DFT-PBEsol gives Hg₂MgZn₇Se₂Te₈ (space group #8) an energy relative to the composition-weighted average of HgZn₄SeTe₄ and HgMg₄SeTe₄ in their R3m forms of -13.29 meV/atom.